First-principles data

According to LDA, orthorhombic NiZrGe2 [Pmn2_1] has a volume of 15.6 Å³/atom.

At the GGA-PBEsol level, a (11-20) slab of rhombohedral Bi4Te2Se [R-3m] (film thickness 11.0 Å) shows a surface energy σ of 0.54 J/m2.

According to GGA-PBEsol, a Sn substitutional on Mg in trigonal GaLaMg [P31m] (substituted fraction x = 1/9) has an energy of substitution of -0.41 eV.

At the GGA-PBEsol level, an ultrathin sheet of NbSSe shows a lattice constant a of 3.360 angstrom and a thickness t measured between outermost atomic centres of 3.221 angstrom.